Relaxed structures from a DFT study of these cases:
- MoCl5 adsorbed on a full inhibitor layer of acetic acid (bound by AcOH + OH* → C2H3O2* + H2O; 4.1 per nm²) on amorphous MoO3 with 4.1 OH per nm² (a model of molybdenum's native oxide)
- the reaction MoCl5 → MoCl4* + Cl* at a full inhibitor layer of acetic acid (bound by AcOH + OH* → C2H3O2* + H2O; 4.1 per nm²) on amorphous MoO3 with 4.1 OH per nm² (a model of molybdenum's native oxide)
- the reaction [C2H3O2]* + MoCl5 → Cl* + [C2H3O2]MoCl4* at a full inhibitor layer of acetic acid (bound by AcOH + OH* → C2H3O2* + H2O; 4.1 per nm²) on amorphous MoO3 with 4.1 OH per nm² (a model of molybdenum's native oxide)
- MoCl5 adsorbed on a full inhibitor layer of acetic acid (bound by AcOH + OH* → C2H3O2* + H2O; 4.1 per nm²), less one molecule per cell, on amorphous MoO3 with 4.1 OH per nm² (a model of molybdenum's native oxide)
- the reaction MoCl5 → MoCl4* + Cl* at a full inhibitor layer of acetic acid (bound by AcOH + OH* → C2H3O2* + H2O; 4.1 per nm²), less one molecule per cell, on amorphous MoO3 with 4.1 OH per nm² (a model of molybdenum's native oxide)
- the reaction O-H* + MoCl5 → O-MoCl4* + HCl at a full inhibitor layer of acetic acid (bound by AcOH + OH* → C2H3O2* + H2O; 4.1 per nm²), less one molecule per cell, on amorphous MoO3 with 4.1 OH per nm² (a model of molybdenum's native oxide)
- the reaction [C2H3O2]* + MoCl5 → Cl* + [C2H3O2]MoCl4* at a full inhibitor layer of acetic acid (bound by AcOH + OH* → C2H3O2* + H2O; 4.1 per nm²), less one molecule per cell, on amorphous MoO3 with 4.1 OH per nm² (a model of molybdenum's native oxide)

They can include metastable forms and reference structures, such as a clean host or a free molecule. Learned potentials proposed many of the starting structures, and made any amorphous part.

A slab (C10H16Mo24O80), relaxed in r2SCAN+rVV10 with the first 43 atoms held:
130
Lattice="13 0 0 -6.5 11.2583 0 0 0 27.5" pbc="T T F"
O -2.151 4.494 6
O -0.95 9.185 7.229
O 8.567 1.091 7.396
Mo -2.117 4.834 7.626
O -1.539 6.527 7.747
O 6.435 5.624 7.984
O 9.152 5.327 8.115
O -0.499 4.087 8.322
O 10.257 3.019 8.43
O 5.813 8.746 8.506
O 2.169 2.164 8.592
O 3.189 4.625 8.637
Mo -1.074 8.255 8.609
O 0.763 7.199 8.722
Mo 8.963 1.84 8.828
O 2.924 8.847 8.979
O 7.749 3.328 9.081
Mo 7.602 5.463 9.164
O -2.623 8.65 9.317
O 4.824 2.537 9.488
Mo 2.947 3.269 9.6
O 0.022 9.267 9.84
O 9.829 0.616 9.915
O -0.38 1.605 9.937
O 7.693 7.056 9.885
Mo 1.635 8.255 9.87
Mo -0.291 3.282 9.985
O -5.095 9.765 10.029
O 7.378 1.193 10.089
Mo 6.277 8.704 10.109
O -2.503 11.09 10.23
Mo 6.331 2.698 10.397
O 1.331 3.843 10.587
O 6.424 4.612 10.554
O -1.199 6.78 10.633
O 5.244 7.024 10.683
O 5.21 9.742 10.907
Mo -3.538 9.984 10.949
O 9.081 5.018 10.977
O -1.529 3.874 11.064
O 2.178 7.141 11.236
O 3.85 4.557 11.278
O 2.118 9.838 11.312
O 3.014 2.053 11.488
Mo 9.034 0.25 11.628
O 9.094 2.44 11.627
Mo 4.874 5.78 11.915
O -2.752 8.559 12.042
O 5.969 2.467 12.054
Mo -1.542 7.204 12.245
Mo 9.684 4.007 12.259
O -4.051 10.865 12.367
O 10.321 0.2 12.693
O 7.542 0.562 12.795
O 0.066 7.775 12.834
O 6.11 5.143 13.049
O -2.159 5.729 12.953
O 6.842 8.712 12.983
O 3.874 6.684 13.09
Mo 2.788 1.699 13.175
O 0.871 1.753 13.23
Mo 1.953 7.25 13.228
O 11.09 3.021 13.431
O 4.583 0.843 13.606
O 8.599 4.288 13.594
Mo 6.31 1.263 13.946
O 3.191 3.167 13.881
O 1.523 5.912 14.167
O 2.278 8.569 14.236
Mo -0.611 2.171 14.312
O 6.535 2.928 14.576
O 7.512 6.596 14.65
Mo 7.235 8.469 14.614
O -4.069 8.92 14.782
Mo 6.891 4.854 14.863
O -1.829 7.584 15.09
O 2.493 0.841 15.198
O 11.802 0.758 15.161
O 6.734 0.374 15.313
O 5.408 7.769 15.414
O 0.009 3.209 15.487
O 6.702 9.95 15.621
O 5.447 5.092 15.675
H 3.346 6.362 15.924
C 4.442 8.197 16.114
O -1.766 10.141 16.085
O 9.778 2.442 16.292
O 7.989 4.498 16.302
O -2.117 5.114 16.272
H 0.33 5.922 16.299
Mo -2.661 8.41 16.306
O 4.309 9.396 16.503
C 3.425 7.215 16.59
H 2.468 7.712 16.727
Mo 2.409 1.135 16.922
O 8.606 7.494 16.897
H 10.295 1.12 17.028
Mo 5.737 10.81 17.003
C -1.383 10.97 16.999
O 4.475 0.764 17.225
O 0.601 0.881 17.184
O 2.634 2.772 17.168
C -1.279 4.877 17.18
Mo 9.447 3.773 17.314
C 0.059 5.497 17.262
H 0.465 9.96 17.33
O -3.897 10.073 17.506
O 10.812 0.515 17.629
H 0.793 4.754 17.57
H 6.281 6.325 17.584
H 3.77 6.849 17.562
O -1.899 7.967 17.753
C -0.208 10.638 17.846
C 8.345 6.649 17.856
H 0.01 6.282 18.021
H 6.804 0.294 18.14
O -1.68 4.066 18.111
O 9.175 5.846 18.292
C 6.944 6.691 18.373
O 6.188 9.934 18.37
H 6.648 7.717 18.595
O 8.806 3.092 18.713
C -3.93 10.42 18.74
H -0.585 10.15 18.751
O 2.509 0.4 18.977
H 6.849 6.049 19.244
H -3.405 8.519 19.561
C -3.917 9.434 19.851
H -4.958 9.204 20.091
H -3.459 9.874 20.733

A slab (C10Cl5H16Mo25O80), relaxed in r2SCAN+rVV10 with the first 43 atoms held:
136
Lattice="13 0 0 -6.5 11.2583 0 0 0 30" pbc="T T F"
O -2.151 4.494 6
O -0.95 9.185 7.229
O 8.567 1.091 7.396
Mo -2.117 4.834 7.626
O -1.539 6.527 7.747
O 6.435 5.624 7.984
O 9.152 5.327 8.115
O -0.499 4.087 8.322
O 10.257 3.019 8.43
O 5.813 8.746 8.506
O 2.169 2.164 8.592
O 3.189 4.625 8.637
Mo -1.074 8.255 8.609
O 0.763 7.199 8.722
Mo 8.963 1.84 8.828
O 2.924 8.847 8.979
O 7.749 3.328 9.081
Mo 7.602 5.463 9.164
O -2.623 8.65 9.317
O 4.824 2.537 9.488
Mo 2.947 3.269 9.6
O 0.022 9.267 9.84
O 9.829 0.616 9.915
O -0.38 1.605 9.937
O 7.693 7.056 9.885
Mo 1.635 8.255 9.87
Mo -0.291 3.282 9.985
O -5.095 9.765 10.029
O 7.378 1.193 10.089
Mo 6.277 8.704 10.109
O -2.503 11.09 10.23
Mo 6.331 2.698 10.397
O 1.331 3.843 10.587
O 6.424 4.612 10.554
O -1.199 6.78 10.633
O 5.244 7.024 10.683
O 5.21 9.742 10.908
Mo -3.538 9.984 10.949
O 9.081 5.018 10.977
O -1.529 3.874 11.064
O 2.178 7.141 11.236
O 3.85 4.557 11.278
O 2.118 9.838 11.312
O 2.984 2.059 11.485
Mo 9.057 0.244 11.636
O 9.119 2.443 11.626
Mo 4.861 5.79 11.909
O 5.982 2.475 12.054
O -2.741 8.583 12.061
Mo -1.552 7.216 12.234
Mo 9.681 4.008 12.269
O -4.072 10.864 12.356
O 10.348 0.192 12.697
O 7.585 0.58 12.795
O 0.035 7.77 12.89
O -2.2 5.781 12.987
O 6.112 5.168 13.063
O 3.881 6.698 13.085
O 7.098 8.594 13.055
Mo 2.792 1.669 13.172
Mo 1.947 7.283 13.234
O 0.878 1.728 13.305
O 4.581 0.79 13.488
O 11.107 3.085 13.461
O 8.586 4.256 13.611
Mo 6.289 1.194 13.931
O 3.221 3.117 13.907
O 1.569 5.966 14.216
O 2.302 8.623 14.198
Mo -0.578 2.269 14.368
O 6.504 2.83 14.606
Mo 7.332 8.418 14.73
Mo 6.82 4.813 14.813
O 7.549 6.524 14.835
O -3.978 8.749 15.104
O 6.638 0.196 15.242
O 2.624 0.711 15.161
O 11.778 0.944 15.317
O 0.092 3.37 15.449
O 5.509 7.79 15.542
O 6.74 10.03 15.503
O 5.442 5.014 15.731
H 3.385 6.471 15.937
O -2.095 6.962 15.909
C 4.504 8.284 16.153
O 7.945 4.267 16.379
O -1.622 9.729 16.364
O 4.391 9.499 16.487
C 3.44 7.341 16.584
H 2.486 7.854 16.663
Mo -2.769 8.187 16.841
Mo 2.623 1.028 16.886
O -2.288 4.064 17.039
Mo 5.905 10.829 17.004
O 8.975 1.934 17.134
O 2.9 2.662 17.082
C -1.212 10.717 17.085
O 4.626 0.527 17.188
O 0.782 0.875 17.153
O 8.354 7.514 17.344
H 10.258 0.867 17.445
H 0.734 9.909 17.353
H 3.72 6.997 17.587
Mo 8.839 3.517 17.7
H 0.107 4.776 17.703
O -3.844 10.079 17.699
O 11.053 0.481 17.863
H 6.029 5.94 17.899
C 0.032 10.559 17.87
H 6.973 0.269 18.091
C 8.043 6.525 18.112
H 0.186 3.089 18.2
C -1.736 3.874 18.189
O 6.422 9.835 18.253
C -0.296 4.051 18.406
O 8.863 5.631 18.402
O -2.173 7.911 18.395
C 6.639 6.499 18.617
O 0.729 7.231 18.684
H 6.235 7.506 18.699
H -0.242 10.082 18.82
C -3.887 10.533 18.907
O 2.637 0.527 19.026
O 10.453 3.497 19.094
Cl 7.403 3.122 19.4
H -0.104 4.323 19.442
H 6.59 5.974 19.568
Cl 2.99 9.17 19.733
H -4.485 8.737 19.873
Cl 3.29 6.027 20.097
Mo 1.469 7.471 20.147
C -3.937 9.649 20.095
H -2.916 9.366 20.366
H -4.387 10.185 20.926
Cl 0.17 9.084 21.201
Cl 0.496 5.961 21.594

A slab (C10Cl5H16Mo25O80, net moment 1 μB), relaxed in r2SCAN+rVV10 with the first 43 atoms held:
136
Lattice="13 0 0 -6.5 11.2583 0 0 0 30" pbc="T T F"
O -2.151 4.494 6
O -0.95 9.185 7.229
O 8.567 1.091 7.396
Mo -2.117 4.834 7.626
O -1.539 6.527 7.747
O 6.435 5.624 7.984
O 9.152 5.327 8.115
O -0.499 4.087 8.322
O 10.257 3.019 8.43
O 5.813 8.746 8.506
O 2.169 2.164 8.592
O 3.189 4.625 8.637
Mo -1.074 8.255 8.609
O 0.763 7.199 8.722
Mo 8.963 1.84 8.828
O 2.924 8.847 8.979
O 7.749 3.328 9.081
Mo 7.602 5.463 9.164
O -2.623 8.65 9.317
O 4.824 2.537 9.488
Mo 2.947 3.269 9.6
O 0.022 9.267 9.84
O 9.829 0.616 9.915
O -0.38 1.605 9.937
O 7.693 7.056 9.885
Mo 1.635 8.255 9.87
Mo -0.291 3.282 9.985
O -5.095 9.765 10.029
O 7.378 1.193 10.089
Mo 6.277 8.704 10.109
O -2.503 11.09 10.23
Mo 6.331 2.698 10.397
O 1.331 3.843 10.587
O 6.424 4.612 10.554
O -1.199 6.78 10.633
O 5.244 7.024 10.683
O 5.21 9.742 10.908
Mo -3.538 9.984 10.949
O 9.081 5.018 10.977
O -1.529 3.874 11.064
O 2.178 7.141 11.236
O 3.85 4.557 11.278
O 2.118 9.838 11.312
O 2.965 2.052 11.463
Mo 9.023 0.251 11.633
O 9.089 2.447 11.622
Mo 4.898 5.764 11.916
O 5.978 2.479 12.054
O -2.719 8.604 12.068
Mo -1.542 7.223 12.233
Mo 9.67 4.006 12.262
O -4.079 10.859 12.357
O 10.323 0.215 12.685
O 7.552 0.567 12.811
O 0.047 7.753 12.888
O -2.21 5.803 13
O 7.189 8.55 13.045
Mo 2.717 1.667 13.142
O 6.122 5.158 13.096
O 3.893 6.68 13.082
O 0.784 1.658 13.202
Mo 1.974 7.252 13.228
O 11.08 3.115 13.433
O 4.527 0.878 13.521
O 8.574 4.276 13.596
Mo 6.26 1.21 13.949
O 3.048 3.134 13.889
O 1.551 5.945 14.209
O 2.292 8.605 14.188
Mo -0.64 2.212 14.294
O 6.557 2.83 14.624
Mo 7.237 8.462 14.743
Mo 6.93 4.833 14.9
O 7.558 6.528 14.87
O 2.465 0.695 15.109
O 11.625 0.92 15.224
O 6.538 0.186 15.256
O 6.545 10.077 15.321
O 0.109 3.265 15.367
O -4.157 8.783 15.372
O 5.476 7.747 15.513
O 5.469 5.007 15.685
H 3.403 6.342 15.956
C 4.422 8.223 16.07
O -2.225 7.131 16.227
O 4.238 9.443 16.314
O 8.041 4.306 16.351
C 3.411 7.252 16.549
O -1.901 9.926 16.471
H -0.392 5.23 16.572
H 2.433 7.721 16.6
Mo 2.39 1.167 16.799
O 2.532 2.822 16.817
O 10.628 3.351 16.916
Mo 5.706 10.825 16.876
O 8.532 1.7 16.952
O 0.561 0.866 17.061
Mo -2.941 8.344 17.145
C -1.478 10.929 17.146
O 4.394 0.769 17.162
H 10.03 0.77 17.235
C -2.101 4.44 17.537
H 0.491 10.207 17.481
C -0.739 5.011 17.581
H 3.728 6.973 17.56
O 10.784 0.366 17.709
Mo 8.653 3.201 17.708
O 8.405 7.455 17.799
O -4.028 10.271 17.921
H -0.061 4.253 17.983
C -0.268 10.792 17.995
O 6.238 9.777 18.078
O 9.929 4.947 18.176
H -0.729 5.906 18.198
H 6.608 0.51 18.282
Cl 4.283 4.563 18.459
O -2.097 8.298 18.616
O 7.089 3.429 18.73
O 7.06 5.992 18.704
C 8.029 6.755 18.841
H -0.569 10.244 18.895
O 2.415 0.922 18.953
C -4.089 10.924 19.027
Cl 9.675 2.454 19.657
Mo 6.03 4.378 19.938
C 8.741 6.891 20.139
H -3.449 7.605 20.102
H -4.999 9.553 20.346
C -4.168 10.258 20.349
H 9.137 5.914 20.408
H -3.25 9.695 20.523
Cl 4.929 2.661 20.928
H 8.012 7.154 20.907
Cl 5.268 6.238 21.046
H -4.3 11.002 21.129
Cl 7.683 4.123 21.565
